First-principles data

| Formula | Symmetry | Functional | Result |
|---|---|---|---|
| Ir4CuGa3 | I4/mmm | PET-OMat-S (machine-learned potential) | elastic constant C44 95.24 GPa; Poisson's ratio (Hill average) 0.325; longitudinal speed of sound in a polycrystal 4.654 km/s; transverse speed of sound in a polycrystal 2.372 km/s; elastic Debye temperature 328.6 K |
| AgAl8 | I4/mmm | EAM (force field) | elastic constant C44 30.02 GPa; Poisson's ratio (Hill average) 0.361; longitudinal speed of sound in a polycrystal 5.807 km/s; transverse speed of sound in a polycrystal 2.708 km/s; elastic Debye temperature 355.5 K |
| Ga6P5As | P31m | PET-MAD-S 1.6+D3(BJ) (machine-learned potential) | elastic constant C44 40.21 GPa; Poisson's ratio (Hill average) 0.244; Vickers hardness (empirical estimate) 7.410 GPa; longitudinal speed of sound in a polycrystal 5.734 km/s; transverse speed of sound in a polycrystal 3.336 km/s; elastic Debye temperature 403.7 K |
| Y3Ru2Au | P4/mmm | SevenNet-l3i5 (machine-learned potential) | elastic constant C44 25.61 GPa; Poisson's ratio (Hill average) 0.378; longitudinal speed of sound in a polycrystal 4.079 km/s; transverse speed of sound in a polycrystal 1.810 km/s; elastic Debye temperature 219.5 K |
| Ni12Sn3Bi | P4/mmm | PET-OMat-S (machine-learned potential) | elastic constant C44 78.48 GPa; Poisson's ratio (Hill average) 0.314 |
| Pt2Ag3 | I4/mmm | EAM (force field) | elastic constant C44 57.49 GPa; Poisson's ratio (Hill average) 0.357; longitudinal speed of sound in a polycrystal 3.752 km/s; transverse speed of sound in a polycrystal 1.770 km/s; elastic Debye temperature 237.0 K |
| Ir2CuZn | P4mm | PET-OMAD-S (machine-learned potential) | elastic constant C44 122.2 GPa; Poisson's ratio (Hill average) 0.264; longitudinal speed of sound in a polycrystal 4.733 km/s; transverse speed of sound in a polycrystal 2.680 km/s; elastic Debye temperature 374.7 K |
| TaAu5 | P4/mmm | PET-OMAD-S (machine-learned potential) | elastic constant C44 48.61 GPa; Poisson's ratio (Hill average) 0.414; longitudinal speed of sound in a polycrystal 3.327 km/s; transverse speed of sound in a polycrystal 1.277 km/s; elastic Debye temperature 167.8 K |
| BaCaAs2 | P-6m2 | MACE-MPA-0 (machine-learned potential) | elastic constant C44 22.05 GPa; Poisson's ratio (Hill average) 0.255; longitudinal speed of sound in a polycrystal 3.846 km/s; transverse speed of sound in a polycrystal 2.204 km/s; elastic Debye temperature 230.1 K |
| Li2HgBr4 | I-4 | GGA-PBEsol | elastic constant C44 7.31 GPa; Poisson's ratio (Hill average) 0.321; longitudinal speed of sound in a polycrystal 2.071 km/s; transverse speed of sound in a polycrystal 1.064 km/s; elastic Debye temperature 116.4 K |
| CaZrNi2Sb2 | R3m | SevenNet-l3i5 (machine-learned potential) | elastic constant C44 39.97 GPa; Poisson's ratio (Hill average) 0.324; longitudinal speed of sound in a polycrystal 4.463 km/s; transverse speed of sound in a polycrystal 2.278 km/s; elastic Debye temperature 276.9 K |
| CuHg2AlSe4 | I-4 | GGA-PBEsol | elastic constant C44 28.41 GPa; Poisson's ratio (Hill average) 0.351; longitudinal speed of sound in a polycrystal 3.607 km/s; transverse speed of sound in a polycrystal 1.728 km/s; elastic Debye temperature 198.5 K |